Simulation summary

formula	symmetry	system	method	result
Al4CuRu	No. 97	neutral Ru-on-Cu antisite defect, 24-atom cell, from the pure elements	DFT-PBEsol	defect formation energy -0.2 eV
SSbScTe2	No. 8	2D form, 2 layers	PBE+D3(BJ)	average nearest-neighbor distance 2.750 angstrom; height difference Δz between the highest and lowest atoms 16.88 angstrom; average interlayer distance d 9.788 angstrom